Computed values

Rb₂HAsO₄·2H₂O [P2₁/c] / DFT-r2SCAN / energy above hull: 0.0 meV/atom / cohesive energy: 3.79 eV/atom / density: 3.14 g/cm³